Computed values

| Formula | Symmetry | experiment | Functional | Result |
|---|---|---|---|---|
| LaPu₂O₆ | Cm, #8 | - | r2SCAN+U | magnetic moment 0.78 μB/atom |
| Rb2ThRe2N6 | C2/m | - | r²SCAN | field gradient Vzz (Rb) 3.65 ×10²¹ V/m²; field gradient's asymmetry (Rb) 0.22; quadrupole coupling size (Rb) 11.8 MHz; highest NQR line (Rb) 5.94 MHz; field gradient Vzz (Th) 13.6 ×10²¹ V/m²; field gradient's asymmetry (Th) 0.57 |
| LiSiH₆I | P1, #1 | - | r2SCAN+rVV10 shifted to the HSE06 gap | refractive index at long wavelengths 1.63; electronic permittivity 2.67; refractive index at 589 nm 1.66; birefringence at long wavelengths 0.043; birefringence at 589 nm 0.046; Abbe number 32 |
| Li2PuF8 | I4/mmm | - | r2SCAN+U | nearest neighbours (Pu–F) 2.11 Å; nearest neighbours (Li–F) 2.22 Å |
| Pd3Bi | I4/mmm | - | r²SCAN | nearest neighbours (Pd–Bi) 2.90 Å; nearest neighbours (Pd–Pd) 2.90 Å |
| Mn5Co | C2/m | - | r²SCAN | elastic constant (C46) 0.0 GPa |
| lithium metatantalate | P2₁3, #198 | LiTaO3 (trigonal, R3c): bulk modulus = 126.36 GPa (298 K, adiabatic, Hill average of single-crystal elastic constants) | r²SCAN | gap slope with pressure 18.5 meV/GPa; theoretical gap slope with log volume -2.38 eV; theoretical least direct gap slope with log volume -2.18 eV; hydrostatic bulk modulus 129 GPa |
| VIr | Cmmm | - | r²SCAN | resistivity times mean free path along worst axis 22.2 ×10⁻¹⁶ Ω m² |